Simulation summary

Within GGA-PBE, CdPbS2 [P4/mmm] (at 4 GPa) is found to have an a-axis lattice constant of 4.004 Å, a lattice constant c of 5.649 Å, a calculated density of 7.036 g/cc, a nearest-neighbor distance averaged over all atoms of 2.824 Å, a smallest first-neighbour distance of sulfur of 2.824 Å and a maximum first-shell S–neighbour separation r_max of 2.831 Å.

Ti4AlN5 [R-3m] was studied in SevenNet-l3i5 (machine-learned potential), where its mean atomic volume equals 9.5 Å3/atom.

Within GGA-PBEsol, LuVAg [Fmm2] (keeping the LuVCd lattice) is found to have a magnetic moment per atom of 0.00 μ_B/atom.

Within GGA-PBEsol, ZrNbCN [P4/mmm] (ε_[001] = -1.5%, uniaxial) (remark: without LO-TO splitting) is found to have a highest phonon wavenumber at q = 0 (without LO–TO splitting) of 593 cm^-1.